Zr2PtSi2 (C2/m, monoclinic), hafnium dopant on a zirconium site (Hf_Zr), 1/14 substitution by r²SCAN+SOC (remark: doubtful: it includes the strain energy of another functional's geometry) => substitution energy 0.28 eV
NbTe4 (C2/c, monoclinic), rhodium dopant on a niobium site (Rh_Nb), 1/6 substitution by r²SCAN (remark: doubtful: it includes the strain energy of another functional's geometry) => substitution energy 2.50 eV
K2ScBiTe4 (P2/m, monoclinic), selenium dopant on a tellurium site (Se_Te) (next to 2 Bi, 3 K and 1 Sc), 1/16 substitution by LDA (remark: doubtful: it includes the strain energy of another functional's geometry) => substitution energy -0.42 eV
BaMg2Au (R3m, rhombohedral), palladium dopant on a gold site (Pd_Au), 1/8 substitution by PET-OMAD-S (machine-learned potential) => substitution energy 0.12 eV